DFT results

r2SCAN meta-GGA run on orthorhombic Mn23B2C4(011) slab [Imm2] finished: γ_surf = 1.81 J/m^2
r2SCAN meta-GGA run on monoclinic Pd7AgO12(001) slab [P2/m] finished: γ_surf = 0.73 J/m^2
the study of adsorption in HSE06 (starting from r2SCAN+rVV10's structures) run on monoclinic AgBi2O6P(10-1) slab [P21], slab: large finished: HSE06 adsorption energy of CO = -0.75 eV
r2SCAN meta-GGA run on hexagonal AuMnSe2(11-20) slab [P63/mmc] finished: workfunction = 5.21 eV
the study of doping limits (r2SCAN+rVV10, against HSE06's band edges) run on spinel Sc2MgSe4 finished: E_pin(p-type) − E_VBM = -0.04 eV, n-type doping limit below the conduction band minimum = -0.23 eV
r2SCAN+rVV10 run on tetragonal Zr2N2Te [I4/mmm] finished: E_f = -1.63 eV per atom
HSE06 hybrid DFT run on monoclinic Ga2Ni3Mg4O10 [C2] finished: E_f = -2.13 eV per atom
r2SCAN+U run on rhombohedral CrCoO3 [R-3] finished: K0 = 232 GPa
r2SCAN+rVV10 run on NaLiTlMgSbSe4 [R3m] finished: shear modulus μ = 21 GPa, Young's modulus = 54 GPa
r2SCAN meta-GGA run on BeInAlSiP4 [I-4] finished: K0 = 88 GPa
r2SCAN meta-GGA run on β-YbBO3 finished: volumetric mass density = 6.75 g cm⁻³, crystal binding energy relative to isolated atoms = 6.46 eV per atom
HSE06 hybrid DFT run on monoclinic AlMgNaP2 [P21/c] finished: theoretical direct band gap = 2.70 eV